Simulation summary

La3SnO2 (space group I4/mmm) by HSE (remark: doubtful: it includes the strain energy of another functional's geometry) → E_form -2.34 eV atom⁻¹